DFT results

With r²SCAN, we obtain for Ga₆CoO (R3̄m, rhombohedral) a magnetization M of 0.00 μB/atom.
Calculations on W₂N₃ (P6₃/mcm, hexagonal) with r²SCAN yield a magnetization M of 0.00 μB/atom.
With r²SCAN, we obtain for Ni₅MgSc (P1, triclinic) (remark: the magnetic order is undecided) a magnetization M of 0.13 μB/atom.
With r2SCAN+U, we obtain for PdNiF₄ (P2₁/c, monoclinic) a magnetization M of 0.00 μB/atom.
Calculations on MnCa₃AsF₅ (P3̄m1, trigonal) with r2SCAN+U yield a magnetization M of 0.00 μB/atom.
Calculations on Ga3S4 (Imm2) with r2SCAN+rVV10 yield a magnetization M of 0.00 μB/atom.
With r2SCAN+rVV10, we obtain for Sc₂NiSe₅ (P2₁/m, monoclinic) a magnetization M of 0.00 μB/atom.
With r2SCAN+rVV10, we obtain for CdScCeH₇ (P1, triclinic) (remark: the magnetic order is undecided) a magnetization M of 0.09 μB/atom.
With r2SCAN+U, we obtain for Fe₂₃O₃₂ (Cm, monoclinic) a magnetization M of 0.73 μB/atom.
With r2SCAN+rVV10, we obtain for Al2Sn2O5 (Ccc2) a magnetization M of 0.00 μB/atom.
With r2SCAN+rVV10, we obtain for Ti₃CoSe₆S₂ (C2/m, monoclinic) a magnetization M of 0.00 μB/atom.
With r²SCAN, we obtain for Co₂ThY (I4₁md, tetragonal) a magnetization M of 0.00 μB/atom.
With r²SCAN, we obtain for CeVO4 (P21/c) (remark: the magnetic order is undecided) a magnetization M of 0.17 μB/atom.
With r²SCAN, we obtain for InCu₂ (Fd3̄m, cubic) a magnetization M of 0.00 μB/atom.
With r²SCAN, we obtain for ScN (P6₃/mmc, hexagonal) a magnetization M of 0.00 μB/atom.
Calculations on Tl₅Au₂Tc (P4/nmm, tetragonal) with r²SCAN yield a magnetization M of 0.00 μB/atom.